Computed values

Formula & Case & Functional & Remark & O K-edge absorption intensity at the top of peak 1 of 5 (as a cross section) [Mb] & O K-edge absorption cross section at the 2nd of 5 peaks [Mb] & O K-edge absorption cross section at the 3rd of 5 peaks [Mb] & σ$_{peak}$ (O K-edge, peak 4 of 5) [Mb] & σ$_{peak}$ (O K-edge, peak 5 of 5) [Mb] \\
\hline
amorphous InZnO_x (In/Zn = 2/1) & O atom (neighbours Zn at 1.92 Å (which has 4 O), In at 2.05 Å (5 O), In at 2.12 Å (5 O); 2.5 Å from the defect) at an O vacancy (charge +2; the missing O was bonded to 3 In and 1 Zn; nearest metals In at 2.3 Å, In at 2.5 Å, In at 2.6 Å, In at 2.8 Å and Zn at 2.9 Å), broadened by 1 eV, energy scale aligned to the experimental peak of ZnO & r2SCAN with a full core hole & not checked against measurements; a learned potential made the glass; includes a lasting rearrangement of the glass & 0.81 & 0.78 & 0.66 & 0.53 & 0.39 \\